Task: estimate the HSE06 result for CoPSe (P21/c) (at 3 GPa).
Answer: longest distance from P to its first shell of neighbours 2.296 Å and change in volume -2.038 %

Q: What does HSE06 give for ordered Ga0.5In0.5P0.5As0.5 (Pmm2, No. 25) (P = 0.5 GPa)?
A: The longest distance from P to its first shell of neighbours is 2.539 Å and the change in volume is -0.568 %.

Task: estimate the r2SCAN result for the calcium gallium phosphide Ca5Ga2P4 (Cmce, No. 64).
Answer: longest distance from P to its first shell of neighbours 2.867 Å

Q: What does r2SCAN give for ordered InP0.2As0.8 (Imm2, No. 44) (biaxially strained by +2.25% in the (100) plane)?
A: The longest distance from P to its first shell of neighbours is 2.604 Å and the strain normal to the (100) plane is -1.385 %.

Q: What does HSE06 give for Ga6AlPSb6 (Imm2) (-2% biaxial strain in the (001) plane)?
A: The longest distance from P to its first shell of neighbours is 2.460 Å and the strain normal to the (001) plane is 1.719 %.

Q: What does HSE06+D3 give for C6H6IP (P2_1/m, No. 11) (P = 1 GPa)?
A: The longest distance from P to its first shell of neighbours is 1.722 Å and the change in volume is -11.56 %.

Q: What does HSE06 give for MgBe3Ge4P8 (C2, No. 5) (biaxially strained by -1.5% in the (001) plane)?
A: The longest distance from P to its first shell of neighbours is 2.412 Å and the strain normal to the (001) plane is 0.831 %.

Task: estimate the r2SCAN result for In3BP4 (Imm2).
Answer: longest distance from P to its first shell of neighbours 2.592 Å

Task: estimate the r2SCAN result for the indium aluminum phosphide In2AlP3 (C2/m, No. 12) (biaxially strained by +0.75% in the (001) plane).
Answer: longest distance from P to its first shell of neighbours 2.800 Å and strain normal to the (001) plane -0.709 %

Q: What does r2SCAN give for RuP (Pnma) (at 8 GPa)?
A: The longest distance from P to its first shell of neighbours is 2.699 Å and the change in volume is -3.575 %.

Q: What does r2SCAN give for the barium indium phosphide Ba2InP2 (Cmc2_1, No. 36) (biaxially strained by +1.5% in the (001) plane)?
A: The longest distance from P to its first shell of neighbours is 2.685 Å and the strain normal to the (001) plane is -1.378 %.

Q: What does HSE06+D3 give for C2H8FN4O4P (Cc, No. 9) (-2.4% [001] uniaxial strain)?
A: The longest distance from P to its first shell of neighbours is 1.572 Å and the mean transverse strain is 0.569 %.